Computed values

compound, symmetry, system, method, E_f [eV]
Sc2HfN3, P-3m1, "neutral Sc vacancy, 24-atom cell, from the pure elements", PET-OMAD-S (machine-learned potential), 5.1